DFT results

| formula | case | functional | remark | energy relative to 0.667 rutile TiO2 + 0.333 rutile SnO2 [meV per formula unit] |
|---|---|---|---|---|
| periodic stack of TiO2 and SnO2 (101) layers sharing one rutile lattice | 2 and 1 cation planes in turn, stress-free | HSE06 on r2SCAN+rVV10 geometries | not checked against measurements; the rutile cell can't hold a distortion that may lower it | 64.2 |